Computed values

## Mg2SSe in P4/mmm, +0.75% uniaxial strain along [110]
DFT (LDA) results
hole eff. mass (directional harmonic avg.): 0.399 m_0

## Hf2ZrGeSi2N8 in C2, -1% uniaxial strain along [010]
DFT-PBEsol results
remark: doubtful
hole eff. mass (directional harmonic avg.): 1.321 m_0

## orthorhombic Zn3SSeTe in Imm2
DFT (LDA) results
hole eff. mass (directional harmonic avg.): 0.235 m_0

## rhombohedral ZrGe5N8 in R-3m
DFT-PBEsol results
hole eff. mass (directional harmonic avg.): 0.398 m_0

## tetragonal GeSi7 in P-4m2, under biaxial strain of -3% in the (001) plane, other dimensions fixed
DFT-PBE results
remark: doubtful: the gap is so narrow that the bands may be inverted
hole eff. mass (directional harmonic avg.): 0.206 m_0

## rhombohedral Ge3Si7 in R3m
rVV10 results
hole eff. mass (directional harmonic avg.): 0.150 m_0

## monoclinic LuScTa2O8 in Cm, uniaxial strain ∥ [100]: -1%
PW91 results
remark: doubtful
hole eff. mass (directional harmonic avg.): 8.328 m_0

## orthorhombic CsSnClI2 in Pmmm, uniaxial strain ∥ [010]: -1.5%
LAK results
hole eff. mass (directional harmonic avg.): 0.393 m_0

## cubic perovskite cesium tin bromide, +0.5% isotropic strain within the (110) plane
GLLB-SC results
hole eff. mass (directional harmonic avg.): 0.088 m_0

## monoclinic Sc4AlGaN6 in C2
DFT-r2SCAN results
hole eff. mass (directional harmonic avg.): 0.477 m_0

## ε-indium sulfide
DFT-PBEsol results
hole eff. mass (directional harmonic avg.): 0.666 m_0

## trigonal HfSn3S2Se6 in P3m1
PBE+D3(BJ) results
hole eff. mass (directional harmonic avg.): 0.536 m_0